Computed values

the Mn3Ta2Si (10-10) surface (space group P63/mmc) (8.3-Å-thick slab) was studied in DFT-HSE06 (remark: doubtful), where its WF equals 4.59 eV.
the Zr4Sb2AsP (11-20) surface (space group P-3m1) (7.7-Å-thick slab) was studied in DFT-PBEsol, where its WF equals 4.05 eV.